Calculated properties

Compound; Space group; Case; Functional; Remark; Substitutional energy [eV]
BaAuO2; P63/mmc; fluorine on the oxygen site (FO), 1 in 16; TM; -; -2.3
Ag2CdSiS4; Pmn21; antimony on the cadmium site (SbCd), 1 in 4; vdW-DF2; doubtful: it includes the strain energy of another functional's geometry; 2.1
SrNi4In2; I4/mcm; lead on the indium site (PbIn), 1 in 8; PET-OMat-S (machine-learned potential); -; 0.5
MoSi5C6; P3m1; gallium on the silicon site (GaSi) (site 4 of 5), 1 in 20; GGA-PBEsol; -; 2.0
BaMg2Ag4Zn; R-3m; platinum on the silver site (PtAg) (13-fold site), 1 in 16; HSE06; -; -1.3
A15 Nb3Rh; -; nickel on the rhodium site (NiRh), 1 in 8; r²SCAN; -; 1.0
MgZn5S5Se; P3m1; bismuth on the selenium site (BiSe), 1 in 4; PBEsol+D3(BJ); doubtful: it includes the strain energy of another functional's geometry; 3.0
AgSn2Bi; P21/m; antimony on the tin site (SbSn), 1 in 12; r²SCAN; -; 0.0
Nb3Au2; I4/mmm; ruthenium on the gold site (RuAu), 1 in 10; rMS-RPBEl; doubtful: it includes the strain energy of another functional's geometry; 0.6
RuB2; Pmmn; Ge substituting for Ru, 1 in 8; r²SCAN; -; 4.8
In3Ga3As5Sb; Pmm2; lead on the indium site (PbIn) (next to 4 As), 1 in 6; r²SCAN; doubtful; 1.3
wurtz-stannite AgCd2GaS4; -; cobalt on the gallium site (CoGa), 1 in 4; MACE-MPA-0 (machine-learned potential); -; 1.9
SeO2; Pmc21; bismuth on the selenium site (BiSe) (site 2 of 2), 1 in 8; PBEsol+D3; doubtful: it includes the strain energy of another functional's geometry; -0.3
Co2HfSi2; I4/mmm; gallium on the cobalt site (GaCo), 1 in 10; r2SCAN+rVV10; -; 1.8
La4MnOSe6; P63mc; strontium on the lanthanum site (SrLa) (site 1 of 2), 1 in 8; r²SCAN; -; 1.7
B2 TiRu; Pm-3m; As substituting for Ru, 1 in 16; SevenNet-l3i5 (machine-learned potential); -; 0.8
Ba5InSi2; Fmmm; cadmium on the indium site (CdIn), 1 in 4; r2SCAN+SOC; -; 0.7
4Ha-TaSe2; -; niobium on the tantalum site (NbTa) (site 1 of 3), 1 in 12; SevenNet-0 (machine-learned potential); doubtful: it includes the strain energy of another functional's geometry; -0.1
TaMoN; P4/nmm; antimony on the molybdenum site (SbMo), 1 in 8; MACE-MPA-0 (machine-learned potential); -; 2.2
Hf3Co2Cu; P4/mmm; iron on the copper site (FeCu), 1 in 4; GGA-PBEsol; doubtful: the cells may be in different spin or electronic states, so their differences needn't come from the stated change; -0.3
Ti6Al2N; P-3m1; gallium on the aluminum site (GaAl), 1 in 6; HSE06; -; -0.2
LuAlO3; Imma; cadmium on the aluminum site (CdAl), 1 in 8; LDA; doubtful: it includes the strain energy of another functional's geometry; 8.9
NbTe4; C2/c; calcium on the niobium site (CaNb), 1 in 6; r²SCAN; doubtful; -0.8
Ca2Ga2O5; Ima2; selenium on the oxygen site (SeO) (6-fold site), 1 in 20; r2SCAN+D4; -; 5.3